Calculated properties

TaVCrCo (#139) by PBEsol -> calculated electronic band gap 0.0 eV
(1 0 0) TaVO5 surface (#85), 3.4-Å-thick slab by HSE06 (remark: doubtful: the cell's symmetry or starting geometry may have kept it from a lower structure) -> electron affinity χ 5.7 eV
(1 0 0) VCoPtPd surface (#119), 9.3-Å-thick slab by optB86b-vdW -> net magnetic moment μ 0.2 μB/atom
Ca2Ag4Al5 (#69), Zn_Al defect (site 3 of 3), 1/15 substitution by r²SCAN -> length of lattice vector a 5.467 Å, unit-cell edge length b 9.411 Å, c 17.26 Å, average bond length at the dopant site (6 nearest neighbors) 2.656 Å, atomic volume change ΔΩ/Ω0 -0.355 %